{"compound": "amorphous In-Ga oxide (In:Ga = 1:1)", "system": "O atom (bonded to 3 In at 2.08 to 2.13 Å), defect-free, quenched sample 7", "method": "HSE06 on r2SCAN geometries", "remark": "such values missed their lab check; a learned potential made the glass", "electric quadrupole coupling constant C_Q of the O-17 nucleus [MHz]": 6.28}
{"compound": "amorphous phase of In-Ga-Zn-O with 5:1:6 cation stoichiometry", "system": "O atom (bonded to 2 In and 2 Zn; 2.97 Å from the defect) at interstitial H (charge -1; as H on metal; nearest metals Zn at 1.6 Å, Zn at 1.9 Å, In at 2.0 Å, Zn at 2.2 Å and In at 3.4 Å)", "method": "HSE06 on r2SCAN geometries", "remark": "such values missed their lab check; a learned potential made the glass; usually not the lowest form at this charge", "electric quadrupole coupling constant C_Q of the O-17 nucleus [MHz]": 4.54}
{"compound": "amorphous In-Ga oxide (In:Ga = 1:2)", "system": "O atom (bonded to 1 In and 3 Ga; to 3 Ga without the defect; 3.61 Å from the defect) at an O vacancy holding two H (charge +2; as one H on metal and a hydroxyl; the missing O was bonded to 2 In and 1 Ga; nearest metals Ga at 1.9 Å, In at 2.3 Å, In at 2.4 Å, In at 3.4 Å and Ga at 3.5 Å)", "method": "HSE06 on r2SCAN geometries", "remark": "such values missed their lab check; a learned potential made the glass; includes a lasting rearrangement of the glass", "electric quadrupole coupling constant C_Q of the O-17 nucleus [MHz]": -5.54}
{"compound": "amorphous phase of In-Ga-Zn-O with 2:1:2 cation stoichiometry", "system": "O atom (bonded to 3 In and 1 Ga; to 2 In and 1 Ga without the defect; 3.33 Å from the defect) at an O vacancy (charge 0; the missing O was bonded to 3 In and 1 Zn; nearest metals In at 1.7 Å, Zn at 1.8 Å, In at 2.1 Å, In at 2.6 Å and Zn at 3.5 Å)", "method": "HSE06 on r2SCAN geometries", "remark": "such values missed their lab check; a learned potential made the glass", "electric quadrupole coupling constant C_Q of the O-17 nucleus [MHz]": -2.33}
{"compound": "amorphous In-Ga-Zn oxide (In:Ga:Zn = 2:1:3)", "system": "O atom (bonded to 1 In, 1 Ga and 2 Zn; 3.15 Å from the defect) at interstitial H (charge -1; as H on metal; nearest metals In at 1.9 Å, In at 2.5 Å, In at 2.5 Å, Zn at 2.5 Å and Ga at 2.7 Å)", "method": "LAK on r2SCAN geometries", "remark": "such values missed their lab check; a learned potential made the glass; usually not the lowest form at this charge", "electric quadrupole coupling constant C_Q of the O-17 nucleus [MHz]": -2.11}
{"compound": "amorphous In-Ga-Zn oxide (In:Ga:Zn = 1:3:6)", "system": "O atom (bonded to 1 In and 2 Zn at 1.84 to 2.05 Å), defect-free, quenched sample 8", "method": "HSE06 on r2SCAN geometries", "remark": "such values missed their lab check; a learned potential made the glass", "electric quadrupole coupling constant C_Q of the O-17 nucleus [MHz]": 5.39}
{"compound": "amorphous phase of In-Ga-Zn-O with 1:4:1 cation stoichiometry", "system": "O atom (bonded to 1 In and 2 Ga at 1.82 to 2.22 Å), non-defective cell, melt-quench realization 7", "method": "HSE06 on r2SCAN geometries", "remark": "such values missed their lab check; a learned potential made the glass; the sign means little, as η is near 1", "electric quadrupole coupling constant C_Q of the O-17 nucleus [MHz]": 4.71}
{"compound": "amorphous oxide of In and Zn in the atomic ratio 1:3", "system": "O atom (bonded to 4 Zn; 3.72 Å from the defect) at interstitial H (charge +1; as a hydroxyl; nearest metals Zn at 2.3 Å, Zn at 2.4 Å, Zn at 2.5 Å, Zn at 2.8 Å and In at 3.3 Å)", "method": "r2SCAN", "remark": "such values missed their lab check; a learned potential made the glass; includes a lasting rearrangement of the glass", "electric quadrupole coupling constant C_Q of the O-17 nucleus [MHz]": -1.46, "asymmetry parameter of the nuclear quadrupole interaction": 0.74}
{"compound": "amorphous In-Ga-Zn oxide (In:Ga:Zn = 4:2:3)", "system": "O atom (bonded to 1 Ga and 2 Zn; 2.78 Å from the defect) at an O vacancy holding one H (charge -1; as H on metal; the missing O was bonded to 2 In and 2 Zn; nearest metals In at 1.7 Å, In at 2.1 Å, Zn at 2.3 Å, Zn at 2.3 Å and In at 3.2 Å)", "method": "LAK on r2SCAN geometries", "remark": "such values missed their lab check; a learned potential made the glass; metals trap two of the electrons, and in HSE06 such forms are almost never as stable as charge +1", "electric quadrupole coupling constant C_Q of the O-17 nucleus [MHz]": 5.03}
{"compound": "amorphous oxide of In and Zn in the atomic ratio 5:1", "system": "O atom (bonded to 3 In and 1 Zn at 2.09 to 2.32 Å), non-defective cell, melt-quench realization 5", "method": "r2SCAN", "remark": "such values missed their lab check; a learned potential made the glass", "electric quadrupole coupling constant C_Q of the O-17 nucleus [MHz]": 1.61, "asymmetry parameter of the nuclear quadrupole interaction": 0.72}
{"compound": "amorphous phase of In-Ga-Zn-O with 1:2:1 cation stoichiometry", "system": "O atom (bonded to 1 In, 2 Ga and 1 Zn; 3.41 Å from the defect) at an O vacancy (charge 0; the missing O was bonded to 1 In and 2 Ga; nearest metals Ga at 1.6 Å, In at 1.9 Å, Ga at 2.4 Å, Zn at 2.8 Å and In at 3.6 Å)", "method": "r2SCAN", "remark": "such values missed their lab check; a learned potential made the glass", "electric quadrupole coupling constant C_Q of the O-17 nucleus [MHz]": -2.76, "asymmetry parameter of the nuclear quadrupole interaction": 0.30}
{"compound": "amorphous phase of In-Ga-Zn-O with 2:1:1 cation stoichiometry", "system": "O atom (bonded to 2 In and 1 Ga; 2.91 Å from the defect) at an O vacancy (charge 0; the missing O was bonded to 1 In and 2 Ga; nearest metals In at 1.6 Å, Ga at 1.7 Å, Ga at 2.2 Å, Zn at 3.4 Å and Zn at 3.5 Å)", "method": "HSE06 on r2SCAN geometries", "remark": "such values missed their lab check; a learned potential made the glass", "electric quadrupole coupling constant C_Q of the O-17 nucleus [MHz]": 5.34}
{"compound": "amorphous oxide of Ga and Zn in the atomic ratio 1:5", "system": "O atom (neighbours Zn at 1.87 Å (which has 3 O), Zn at 1.89 Å (4 O), Zn at 1.89 Å (4 O), Zn at 2.20 Å (5 O); 3.66 Å from the defect) at an O vacancy (charge +2; the missing O was bonded to 4 Zn; nearest metals Zn at 2.3 Å, Zn at 2.4 Å, Zn at 2.6 Å, Zn at 3.3 Å and Zn at 3.4 Å)", "method": "LAK on r2SCAN geometries", "remark": "such values missed their lab check; a learned potential made the glass", "electric quadrupole coupling constant C_Q of the O-17 nucleus [MHz]": 3.22, "asymmetry parameter of the nuclear quadrupole interaction": 0.28}
{"compound": "amorphous phase of In-Ga-Zn-O with 3:1:1 cation stoichiometry", "system": "O atom (bonded to 2 In and 1 Ga at 1.81 to 2.18 Å), non-defective cell, melt-quench realization 6", "method": "r2SCAN", "remark": "such values missed their lab check; a learned potential made the glass", "electric quadrupole coupling constant C_Q of the O-17 nucleus [MHz]": 4.82, "asymmetry parameter of the nuclear quadrupole interaction": 0.45}
{"compound": "a-InGaZnO4 (cooling rate 270 K/ps)", "system": "O atom (bonded to 1 In, 1 Ga and 2 Zn; to 1 In, 1 Ga and 1 Zn without the defect; 2.52 Å from the defect) at an O vacancy with one H 3.0 Å away (charge -1; as H on metal; the missing O was bonded to 1 In, 1 Ga and 1 Zn; the metals nearest to the vacant site are Zn at 1.6 Å, In at 2.0 Å, Ga at 2.5 Å, Zn at 3.1 Å and Zn at 3.5 Å)", "method": "LAK on r2SCAN geometries", "remark": "such values missed their lab check; a learned potential made the glass; it may ionize in a larger cell; metals trap two of the electrons, and in HSE06 such forms are almost never as stable as charge +1; includes a lasting rearrangement of the glass", "electric quadrupole coupling constant C_Q of the O-17 nucleus [MHz]": -2.00}
{"compound": "amorphous oxide of Ga and Zn in the atomic ratio 2:1", "system": "O atom (bonded to 3 Ga; 3.17 Å from the defect) at an O vacancy with one H 2.3 Å away (charge -1; as H on metal; the missing O was bonded to 2 Ga and 1 Zn; the metals nearest to the vacant site are Zn at 1.2 Å, Ga at 1.7 Å, Ga at 2.5 Å, Ga at 3.0 Å and Ga at 3.1 Å)", "method": "HSE06 on r2SCAN geometries", "remark": "such values missed their lab check; a learned potential made the glass; metals trap two of the electrons", "electric quadrupole coupling constant C_Q of the O-17 nucleus [MHz]": 5.45}
{"compound": "amorphous In-Ga-Zn oxide (In:Ga:Zn = 3:1:2)", "system": "O atom (bonded to 1 Ga and 2 Zn; 3.02 Å from the defect) at an O vacancy with one H 3.6 Å away (charge -1; as H on metal; the missing O was bonded to 3 In and 1 Ga; the metals nearest to the vacant site are Zn at 1.5 Å, Ga at 1.6 Å, In at 2.5 Å, Zn at 2.8 Å and Zn at 3.5 Å)", "method": "r2SCAN", "remark": "such values missed their lab check; a learned potential made the glass; it may ionize in a larger cell; metals trap two of the electrons, and in HSE06 such forms are almost never as stable as charge +1", "electric quadrupole coupling constant C_Q of the O-17 nucleus [MHz]": 5.12, "asymmetry parameter of the nuclear quadrupole interaction": 0.38}
{"compound": "amorphous phase of In-Ga-Zn-O with 4:1:1 cation stoichiometry", "system": "O atom (bonded to 2 In, 1 Ga and 1 Zn at 1.97 to 2.20 Å), non-defective cell, melt-quench realization 5", "method": "HSE06 on r2SCAN geometries", "remark": "such values missed their lab check; a learned potential made the glass", "electric quadrupole coupling constant C_Q of the O-17 nucleus [MHz]": 2.82}
{"compound": "amorphous oxide of In and Zn in the atomic ratio 2:1", "system": "O atom (bonded to 2 In and 2 Zn at 2.01 to 2.42 Å), non-defective cell, melt-quench realization 7", "method": "HSE06 on r2SCAN geometries", "remark": "such values missed their lab check; a learned potential made the glass", "electric quadrupole coupling constant C_Q of the O-17 nucleus [MHz]": -4.70}
{"compound": "amorphous oxide of In and Ga in the atomic ratio 2:1", "system": "O atom (bonded to 1 In and 2 Ga; 3.86 Å from the defect) at interstitial H (charge -1; as H on metal; nearest metals In at 1.8 Å, In at 1.8 Å, Ga at 3.0 Å, Ga at 3.1 Å and In at 3.3 Å)", "method": "HSE06 on r2SCAN geometries", "remark": "such values missed their lab check; a learned potential made the glass; usually not the lowest form at this charge", "electric quadrupole coupling constant C_Q of the O-17 nucleus [MHz]": 3.19}
{"compound": "amorphous In-Ga-Zn oxide (In:Ga:Zn = 2:3:1)", "system": "O atom (bonded to 1 In and 2 Ga at 1.86 to 2.10 Å), defect-free, quenched sample 3", "method": "HSE06 on r2SCAN geometries", "remark": "such values missed their lab check; a learned potential made the glass", "electric quadrupole coupling constant C_Q of the O-17 nucleus [MHz]": 4.22}
{"compound": "amorphous phase of In-Ga-Zn-O with 3:2:1 cation stoichiometry", "system": "O atom (bonded to 2 In and 1 Ga; 2.87 Å from the defect) at an O vacancy holding two H (charge 0; as two H on metals; the missing O was bonded to 2 In, 1 Ga and 1 Zn; nearest metals Zn at 1.7 Å, Ga at 2.0 Å, In at 2.8 Å, In at 2.8 Å and In at 3.2 Å)", "method": "r2SCAN", "remark": "such values missed their lab check; a learned potential made the glass; includes a lasting rearrangement of the glass", "electric quadrupole coupling constant C_Q of the O-17 nucleus [MHz]": 3.67, "asymmetry parameter of the nuclear quadrupole interaction": 0.57}
{"compound": "amorphous oxide of Ga and Zn in the atomic ratio 1:1", "system": "O atom (bonded to 2 Ga and 2 Zn; to 1 Ga and 2 Zn without the defect; 3.90 Å from the defect) at an O vacancy holding two H (charge 0; as two H on metals; the missing O was bonded to 2 Ga and 1 Zn; nearest metals Ga at 1.8 Å, Zn at 2.0 Å, Zn at 3.0 Å, Zn at 3.1 Å and Ga at 3.2 Å)", "method": "LAK on r2SCAN geometries", "remark": "such values missed their lab check; a learned potential made the glass; includes a lasting rearrangement of the glass", "electric quadrupole coupling constant C_Q of the O-17 nucleus [MHz]": -3.81}
{"compound": "amorphous oxide of In and Zn in the atomic ratio 1:2", "system": "O atom (neighbours Zn at 1.98 Å (which has 4 O), In at 2.18 Å (5 O), In at 2.23 Å (6 O), Zn at 2.24 Å (3 O); 3.2 Å from the defect) at an O vacancy (charge 0; the missing O was bonded to 3 Zn; nearest metals Zn at 1.5 Å, Zn at 1.7 Å, Zn at 1.7 Å, Zn at 2.9 Å and Zn at 3.2 Å)", "method": "LAK on r2SCAN geometries", "remark": "such values missed their lab check; a learned potential made the glass", "electric quadrupole coupling constant C_Q of the O-17 nucleus [MHz]": 2.05, "asymmetry parameter of the nuclear quadrupole interaction": 0.42}